Simulation summary

Task: estimate the r2SCAN+D3(BJ) result for monoclinic ZrSe3 (zirconium triselenide) (P21/m, monoclinic) (+1.6% uniaxial strain along [001]).
Answer: calculated band gap 0.6 eV
In the lab, unstrained ZrSe3 (ZrSe3 type, P21/m) shows an optical gap of 1.2 eV (optical absorption).

Q: What does r2SCAN meta-GGA give for γ-Nb4N3 (I4/mmm, tetragonal) (+1.5% uniaxial strain along [110])?
A: The density of states within about 0.2 eV of the Fermi level is 0.370 states/eV per atom, the energy relative to the unstrained cell is 3.271 meV/atom and the uniaxial stress, positive in tension is 5.814 GPa.

Q: What does SevenNet-0 (machine-learned potential) give for triclinic calcium titanium oxide (CaTi2O5) (P-1, triclinic)?
A: The bulk modulus is 78 GPa.

Task: estimate the PBEsol+D3(BJ) result for triclinic C2H8ClNOPb (P-1, triclinic).
Answer: calculated band gap 2.5 eV

Task: estimate the DFT (PBEsol) result for rhombohedral ordered In0.75Al0.25P0.375As0.625 (R3m, rhombohedral).
Answer: calculated band gap 0.2 eV

Q: What does r2SCAN meta-GGA give for trigonal GaBP2 (P3m1, trigonal) (+0.8% biaxial strain in the (11-20) plane)?
A: The energy relative to the unstrained cell is 1.844 meV/atom and the mean in-plane stress, positive in tension is 2.338 GPa.

Task: estimate the r2SCAN meta-GGA result for orthorhombic magnesium lanthanum oxide (MgLa2O4) (Cmce, orthorhombic).
Answer: formation energy -3.5 eV per atom

Q: What does r2SCAN+rVV10 give for trigonal FeGe2C6P6 (P-31m, trigonal)?
A: The calculated smallest direct gap is 0.891 eV.

Q: What does r2SCAN+rVV10 give for TaCoSe5 (Cmcm) (on the lattice of TaCoTe5)?
A: The magnetic moment is 0.2 μB per atom.

Task: estimate the DFT-LDA result for orthorhombic PbSiC2 (Pmm2, orthorhombic) (at 1 GPa).
Answer: volume 15 Å³ per atom

Task: estimate the DFT (PBEsol) result for Ti2MoIr2CoAl2 (P-4m2).
Answer: density of states within about 0.2 eV of the Fermi level 0.754 states/eV per atom, spin polarisation near the Fermi level 0.81 %, shear modulus (Hill average) 91.28 GPa, Young's modulus (Hill average) 240.4 GPa, elastic constant C11 352.1 GPa and elastic constant C12 121.6 GPa

Task: estimate the r2SCAN meta-GGA result for tetragonal Ti5Ni4Pt intermetallic (P4/mmm, tetragonal).
Answer: formation energy -0.5 eV per atom

Task: estimate the BLYP result for orthorhombic scandium nickel carbide (Sc2NiC4) (Ibam, orthorhombic).
Answer: density of states within about 0.4 eV of the Fermi level 0.274 states/eV per atom

Q: What does BLYP give for tetragonal scandium manganese silver carbide (Sc2MnAgC) (P4/mmm, tetragonal) (+2.25% shear strain between [001] and [110])?
A: The magnetic moment is 0.0 μB per atom.

Task: estimate the MN15-L result for tetragonal molybdenum chromium nickel nitride (Mo2CrNiN) (P4/mmm, tetragonal) (on the lattice of Mo2CrPtN) (remark: doubtful).
Answer: magnetic moment 0.2 μB per atom

Q: What does rMGGAC give for GaAlSe2 (P-6m2)?
A: The onset of strong absorption (10 per μm) is 3.306 eV, the reflectance at 589 nm is 19.39 %, the refractive index at 589 nm is 2.574, the extinction coefficient at 589 nm is 0.000, the refractive index at 193 nm is 2.408 and the extinction coefficient at 193 nm is 2.286.

Q: What does MS2 give for Al4N2AsBi (P3m1) (at 10 GPa)?
A: The density of states within about 0.2 eV of the Fermi level is 0.219 states/eV per atom.

Q: What does DFT-LDA give for tetragonal Fe3GaIn2 intermetallic (P4/mmm, tetragonal) (remark: doubtful: it relaxed to a cell whose proportions differ from the given one's by over 8%)?
A: The density of states within about 0.2 eV of the Fermi level is 1.226 states/eV per atom, the spin polarisation near the Fermi level is -61.89 %, the shear modulus (Hill average) is 59.06 GPa, the Young's modulus (Hill average) is 155.8 GPa, the elastic constant C11 is 202.3 GPa and the elastic constant C12 is 121.4 GPa.

Q: What does PET-OMAD-S (machine-learned potential) give for monoclinic Li2HgGeS3Se (Cm, monoclinic)?
A: The volume is 22 Å³ per atom.

Q: What does r2SCAN+SOC give for monoclinic LiScTaCoCu2Al3 (Pm, monoclinic) (-0.8% biaxial strain in the (001) plane)?
A: The density of states within about 0.2 eV of the Fermi level is 0.649 states/eV per atom.

Q: What does DFT (PBEsol) give for trigonal ordered Ca2Au2As0.5P0.5Bi (P3m1, trigonal)?
A: The formation energy is -0.7 eV per atom.

Task: estimate the HSE06 hybrid DFT result for trigonal lanthanum titanium aluminum oxide (La3TiAl2O9) (P-3m1, trigonal) (at 3 GPa).
Answer: magnetic moment 0.1 μB per atom

Task: estimate the r2SCAN meta-GGA result for tetragonal MgMn4Se2Te3 (I-4m2, tetragonal).
Answer: formation energy -0.8 eV per atom

Q: What does r2SCAN meta-GGA give for TaNbWMo (F-43m) (+2.25% uniaxial strain along [001], other dimensions held)?
A: The density of states within about 0.2 eV of the Fermi level is 0.676 states/eV per atom, the mean Fermi velocity is 7.062 10⁵ m/s, the energy relative to the unstrained cell is 9.208 meV/atom and the uniaxial stress, positive in tension is 7.792 GPa.